Computed values

hydroxylated monoclinic HfO2(-111) surface bearing 2.3 terminal OH and 2.3 bridging OH per nm², reaction O-H* + AlBr3 → O-AlBr2* + HBr (first ligand exchange), calculated in a cell of 1.31 square nanometers; RPBE//r²SCAN+rVV10 (remark: not checked against measurements); reaction energy (from the separated reactants to the separated products, at the best site found): -1.21 eV
reaction CuI* + Al* → AlI* + Cu* on Al-terminated θ-CuAl2(001) precovered with 15.7 Al per nm², 1.46 nm² of surface per periodic cell; r²SCAN+rVV10//rev-vdW-DF2 (remark: this method puts whole depositions too far uphill; the surface itself rearranges; it may split as it lands; an adsorbed state may be short-lived); reaction energy (each species adsorbed separately): -0.11 eV
CH3CH2I* → CH3CHI* + H* on Ru(0001) at a DMBD precoverage of 1.3 nm⁻², 1.59 nm² cell, dmbd: 2,3-dimethylbutadiene; RPBE//rev-vdW-DF2 (remark: not checked against measurements); reaction energy (each species adsorbed separately): 1.67 eV
fluorinated bixbyite Y2O3(111) with 3.1 F/nm², ligand transfer F* + HCl → Cl* + HF, which hands Cl to a top Y atom (originally bonded to 3 O and 3 F), simulation cell with a 1.94 nm² cross-section parallel to the surface; HSE06-D3(BJ)//r²SCAN+rVV10 (remark: not checked against measurements; the ligand ends on another atom); reaction energy (from the separated reactants to the separated products): -0.58 eV